r2SCAN+rVV10 gives rhombohedral BaLi$_2$Na$_2$P$_2$ (R$\bar{3}$m) a magnetic moment of 0.00 Bohr magnetons per atom.

an independent-particle absorption spectrum (r2SCAN, shifted to HSE06's gap) gives triclinic WSnO$_3$F$_2$ (P1) a birefringence (λ = 589 nm) of 0.111, a n(589 nm) of 2.12 and a theoretical energy of the absorption threshold above the fundamental gap of 1.54 eV.

r2SCAN+rVV10 gives LiCrTiS4 (P2/m) a m$_e$* of 0.57 m_e.

r2SCAN+rVV10 gives tetragonal AgLiI$_2$ (P$\bar{4}$m2) a density ρ of 4.61 g/cm^3 and an E$_{coh}$ of 2.73 eV atom⁻¹.